Calculated properties

With r2SCAN+rVV10, we obtain for BZBP in Pmn2_1, orthorhombic an E_f of -2.87 eV per atom.